Computed values

We ran r2SCAN on a Si dangling bond (backed by three Si, a centre of the Pb family) near the interface of interface model 2 of SiO$_{2}$ on Si(110) (1.2 Å into the Si from interface 1) (remark: one site in one model; one charge is only metastable; the same calculation in HSE06 failed its lab check) and found that its ε(+1/0) − E$_{VBM}$, Si is -0.10 eV.